## SNF3 (space group Pnma), at a pressure of 2 GPa
HSE06+D3 results
remark: doubtful: two programs disagree under rev-vdW-DF2
unit-cell edge length a: 6.909 Å
b: 5.862 Å
lattice constant c: 6.597 Å
volume change: -12.62 %

## potassium indium hydride (K2InH5) (space group P4/mmm)
vdW-DF-cx results
reciprocal of the direction-averaged inverse hole effective mass: 0.710 mₑ
Hill-averaged shear modulus GH: 10.15 GPa
Young's modulus (Voigt–Reuss–Hill average): 25.35 GPa
elastic constant C11: 33.19 GPa
elastic constant C12: 1.04 GPa